When a peroxide center from intrinsic hole trapping (q = +2) in amorphous indium-gallium-zinc oxide with a metal atom ratio of 2:1:2 (on atoms within a few Å of an O site at the top of the valence band, originally bonded to In at 2.06 Å, In at 2.08 Å, Zn at 2.09 Å, Zn at 2.20 Å, Fermi level at the conduction band minimum, against the perfect film) is calculated with DFT (r2SCAN) (remark: a learned potential made the glass; not checked against measurements, and a related check on crystals missed; one site in one model; the holes would rather be in the valence band), the formation energy (charge +2) is 2.84 eV.